DFT results

- Ti3MnO8 [Cm]: HSE06 formation energy per atom -2.8 eV atom⁻¹
- orthorhombic GaO4Ta [Pnc2]: HSE06 formation energy per atom -2.5 eV atom⁻¹
- tetragonal Al2Co3Cu [P4mm]: HSE06 (remark: doubtful: it includes the strain energy of another functional's geometry) formation energy per atom -0.2 eV atom⁻¹
- orthorhombic HgLaPd2Rh2 [Imm2]: revTPSS formation energy per atom -0.4 eV atom⁻¹
- tetragonal BaIr4Sr3Ta4 [I4mm]: r2SCAN-L (remark: doubtful: it includes the strain energy of another functional's geometry) formation energy per atom -0.4 eV atom⁻¹
- orthorhombic ordered Ba0.5Ca1.5Ge [Pmc2_1]: HSE06 formation energy per atom -0.6 eV atom⁻¹
- Cr3Si-type PtTa3: SCAN formation energy per atom -0.6 eV atom⁻¹
- Ga5PAs3Sb [Imm2]: r2SCAN+D3(BJ) (remark: doubtful: it includes the strain energy of another functional's geometry) formation energy per atom -0.4 eV atom⁻¹
- tetragonal Al2CaTe4 [P4/nbm]: HSE06 formation energy per atom -0.9 eV atom⁻¹
- Sr2MnBiO6 [C2/m]: r2SCAN formation energy per atom -2.3 eV atom⁻¹
- Ti2Ir2SiGe [P-6m2]: PET-MAD-S 1.6 (machine-learned potential) formation energy per atom -0.8 eV atom⁻¹
- cubic Cl6CsV [F-43m]: SevenNet-l3i5 (machine-learned potential) formation energy per atom -1.3 eV atom⁻¹
- NaAgZnSnS4 [I-4]: PBEsol formation energy per atom -0.6 eV atom⁻¹
- BaAg4As2 [P42/mnm]: r2SCAN+SOC (remark: doubtful: it includes the strain energy of another functional's geometry) formation energy per atom -0.4 eV atom⁻¹
- orthorhombic Al3As2GaSb2 [Amm2]: PBEsol formation energy per atom -0.2 eV atom⁻¹
- SrPt4P6 [C2/c]: r2SCAN formation energy per atom -0.9 eV atom⁻¹